First-principles data

MgTe (F-43m), (110) surface, 11.5 Å film / PBE / electron affinity: 3.3 eV
Ta2NbC3 (I4/mmm) / PBEsol / density of states within about 0.2 eV of the Fermi level: 0.281 states/eV per atom
vacancy-ordered double perovskite Cs2TeCl6, (111) surface plane, 18.7 Å thick / PBEsol / electron affinity: 3.4 eV
NbVC2 (R-3m), neutral interstitial O (O_i), 28-atom supercell, referenced to the pure elements / PBE (remark: doubtful: it includes the strain energy of another functional's geometry) / formation energy: 2.4 eV
ordered Hf0.5Zr0.5N (P-6m2), neutral Hf vacancy (VHf), 36-atom supercell, referenced to the pure elements / LDA (remark: doubtful: it includes the strain energy of another functional's geometry) / formation energy: 4.9 eV
Fe2CoNi (Imm2) / PBE / lattice constant a: 2.470 Å / lattice constant b: 8.288 Å / lattice constant c: 4.423 Å / density: 8.413 g/cm³ / mean distance to the nearest neighbour: 2.470 Å / shortest distance between two atoms: 2.470 Å
IrMo (P-6m2), (11-20) surface plane, 5.5 Å thick / MACE-MPA-0 (machine-learned potential) / surface energy: 3.0 J/m²
CuLiO (I4/mmm), Cd atom occupying a Li lattice site (CdLi), 1 out of 12 / PBE / substitution energy: 2.8 eV
ordered Zr0.5Ti0.5SeS (P3m1), I atom occupying a S lattice site (IS) (site 3 of 4), 1 out of 12 / PBE+D3(BJ) / lattice constant a: 3.563 Å / lattice constant c: 23.62 Å / mean distance from the doped site to its 3 nearest neighbours: 2.953 Å / change in volume per atom: 2.485 %
MoTaS2Te2 (P-6m2), Br atom occupying a Te lattice site (BrTe), 1 out of 8 / PBE+D3(BJ) / substitution energy: -1.1 eV
t-Te, (0001) surface plane, 13.9 Å thick / r2SCAN+rVV10 (remark: doubtful: it includes the strain energy of another functional's geometry) / surface energy: 0.6 J/m²
ordered Ta0.25Nb0.75As0.5P0.5 (Pmm2), S atom occupying a P lattice site (SP) (next to 6 Nb), 12.5% S doping / r2SCAN+rVV10 / density of states within about 0.4 eV of the Fermi level: 0.251 states/eV per atom